Simulation summary

Within ωB97M-V//ωB97X-D3(BJ), the gas-phase dissociation InOBr⁺ (rearranged) → InBr⁺ + O (remark: not checked against measurements) is found to have a dissociation energy D_0 of 2.78 eV.

Within ωB97M-V//ωB97X-D3(BJ), the gas-phase dissociation GeF(NH2)2⁻ → Ge(NH2)2 + F⁻ (remark: not checked against measurements) is found to have a dissociation energy D_0 of 2.07 eV.

gas-phase NH<sub>2</sub> elimination from Se(NH<sub>2</sub>)⁺ leaving bare Se⁺ was studied in ωB97M-V//ωB97X-D3(BJ) (remark: not checked against measurements; spin-contaminated), where its dissociation energy D_0 equals 3.93 eV.

the gas-phase dissociation GaMe2(OH)⁺ → GaMe(OH)⁺ + CH3 was studied in ωB97M-V//ωB97X-D3(BJ) (remark: not checked against measurements), where its dissociation energy D_0 equals 0.73 eV.

the gas-phase dissociation ZnEt(OMe)⁺ → Zn(OMe)⁺ + C2H5 was studied in ωB97M-V//ωB97X-D3(BJ) (remark: not checked against measurements), where its dissociation energy D_0 equals 2.41 eV.

Within ωB97M-V//ωB97X-D3(BJ), the gas-phase dissociation MgMe(OH)⁻ → MgMe⁻ + OH (remark: not checked against measurements) is found to have a dissociation energy D_0 of 3.96 eV.

Within ωB97M-V//ωB97X-D3(BJ), the gas-phase dissociation RhMe3⁺ → RhMe2 + CH3⁺ (remark: not checked against measurements) is found to have a dissociation energy D_0 of 4.21 eV.

Within ωB97M-V//ωB97X-D3(BJ), the gas-phase dissociation AuMe3⁺ → AuMe2⁺ + CH3 (remark: not checked against measurements) is found to have a dissociation energy D_0 of 0.97 eV.

the gas-phase dissociation SnH2(vinyl)⁺ → SnH2 + C2H3⁺ was studied in ωB97M-V//ωB97X-D3(BJ) (remark: not checked against measurements), where its dissociation energy D_0 equals 3.55 eV.

the gas-phase dissociation Si(nPr)(OMe)⁻ → Si(OMe) + nPr⁻ was studied in ωB97M-V//ωB97X-D3(BJ) (remark: not checked against measurements), where its dissociation energy D_0 equals 3.17 eV.

the PtF⁺ + F dissociation pathway of isolated PtF<sub>2</sub>⁺ was studied in ωB97M-V//ωB97X-D3(BJ) (remark: not checked against measurements; a ground state's spin is unsure), where its dissociation energy D_0 equals 2.86 eV.

SiF(NH<sub>2</sub>)⁻(g) → Si(NH<sub>2</sub>)⁻(g) + F(g) was studied in ωB97M-V//ωB97X-D3(BJ) (remark: not checked against measurements; a ground state's spin is unsure; the ion is at best metastable), where its dissociation energy D_0 equals 6.06 eV.

gas-phase NH<sub>2</sub> elimination from GeCl(NH<sub>2</sub>)<sub>2</sub>⁻ yielding GeCl(NH<sub>2</sub>)⁻ was studied in ωB97M-V//ωB97X-D3(BJ) (remark: not checked against measurements), where its dissociation energy D_0 equals 3.37 eV.

Within ωB97M-V//ωB97X-D3(BJ), the gas-phase dissociation MoCl2(OEt)⁺ → MoCl2⁺ + OEt (remark: not checked against measurements; a structure keeps a stray imaginary mode) is found to have a dissociation energy D_0 of 4.54 eV.

the gas-phase dissociation Mo(cod)⁺ → Mo + cod⁺ (cod: 1,5-cyclooctadiene) was studied in ωB97M-V//ωB97X-D3(BJ) (remark: not checked against measurements; a ground state's spin is unsure), where its dissociation energy D_0 equals 4.04 eV.

the gas-phase dissociation ReOBr⁺ → ReBr + O⁺ was studied in ωB97M-V//ωB97X-D3(BJ) (remark: not checked against measurements; unsure, as CCSD(T) disagrees; includes a large, rough spin-orbit shift; a ground state's spin is unsure), where its dissociation energy D_0 equals 11.58 eV.

the gas-phase dissociation ZnH(NHtBu)⁺ → ZnH + NHtBu⁺ (rearranged) was studied in ωB97M-V//ωB97X-D3(BJ) (remark: not checked against measurements), where its dissociation energy D_0 equals 0.44 eV.

the gas-phase dissociation HfEtCl3⁺ → HfCl3 + C2H5⁺ was studied in ωB97M-V//ωB97X-D3(BJ) (remark: not checked against measurements), where its dissociation energy D_0 equals 2.10 eV.

Within ωB97M-V//ωB97X-D3(BJ), the gas-phase dissociation GeCl3(dmp)⁺ → GeCl3 + dmp⁺ (rearranged) (dmp: 3-dimethylaminopropyl) (remark: not checked against measurements) is found to have a dissociation energy D_0 of 0.50 eV.

Within ωB97M-V//ωB97X-D3(BJ), the gas-phase dissociation AlH2(nPr)⁻ → AlH2⁻ + nPr (remark: not checked against measurements) is found to have a dissociation energy D_0 of 2.37 eV.

the unimolecular decomposition SiOF(OH)⁻ → O⁻ + SiF(OH) in vacuum was studied in ωB97M-V//ωB97X-D3(BJ) (remark: not checked against measurements), where its dissociation energy D_0 equals 4.86 eV.

CFClBr<sub>2</sub>⁻(g) → CClBr<sub>2</sub>⁻(g) + F(g) was studied in ωB97M-V//ωB97X-D3(BJ) (remark: not checked against measurements), where its dissociation energy D_0 equals 3.57 eV.

the GeBr<sub>3</sub>⁺ + Cl dissociation pathway of isolated GeClBr<sub>3</sub>⁺ was studied in ωB97M-V//ωB97X-D3(BJ) (remark: not checked against measurements), where its dissociation energy D_0 equals 1.38 eV.

Within ωB97M-V//ωB97X-D3(BJ), the gas-phase dissociation ZnMe(CH2SiMe3)⁻ → Zn(CH2SiMe3) + CH3⁻ (remark: not checked against measurements; more diffuse functions might bind the anion more; the ion is at best metastable) is found to have a dissociation energy D_0 of 2.74 eV.

the gas-phase dissociation IrMeCl⁻ (rearranged) → IrMe + Cl⁻ was studied in ωB97M-V//ωB97X-D3(BJ) (remark: not checked against measurements; unsure, as CCSD(T) disagrees; includes a large, rough spin-orbit shift; a ground state's spin is unsure), where its dissociation energy D_0 equals 2.01 eV.

the gas-phase dissociation Ru(allyl)I(CO)2⁺ → Ru(allyl)I(CO)⁺ + CO was studied in ωB97M-V//ωB97X-D3(BJ) (remark: not checked against measurements), where its dissociation energy D_0 equals 1.39 eV.

the gas-phase dissociation Ag(dmae)⁺ → Ag⁺ + dmae (dmae: 2-dimethylaminoethoxo) was studied in ωB97M-V//ωB97X-D3(BJ) (remark: not checked against measurements), where its dissociation energy D_0 equals 2.39 eV.

the gas-phase dissociation GeMe(vinyl)⁻ → Ge(vinyl)⁻ + CH3 was studied in ωB97M-V//ωB97X-D3(BJ) (remark: not checked against measurements), where its dissociation energy D_0 equals 2.50 eV.

Within ωB97M-V//ωB97X-D3(BJ), the gas-phase dissociation Si(vinyl)Cl2⁻ → SiCl2 + C2H3⁻ (remark: not checked against measurements) is found to have a dissociation energy D_0 of 3.94 eV.

Within ωB97M-V//ωB97X-D3(BJ), the gas-phase dissociation PGMEA⁻ (in loosely held pieces) → CH3OCH2C(CH3)OC(O)CH3⁻ (as loosely held pieces) + H (parent molecule: 1-methoxy-2-propyl acetate) (remark: not checked against measurements; the ion is at best metastable) is found to have a dissociation energy D_0 of 2.67 eV.

Within ωB97M-V//ωB97X-D3(BJ), formation of the F⁺ fragment ion from gaseous HfF<sub>2</sub>(NH<sub>2</sub>)⁺ by neutral loss of HfF(NH<sub>2</sub>) (remark: not checked against measurements; the spin-orbit correction may lower a closed shell slightly too much) is found to have a dissociation energy D_0 of 16.93 eV.

the gas-phase dissociation GeCl2(NEtMe)⁻ → GeCl(NEtMe)⁻ + Cl was studied in ωB97M-V//ωB97X-D3(BJ) (remark: not checked against measurements), where its dissociation energy D_0 equals 4.49 eV.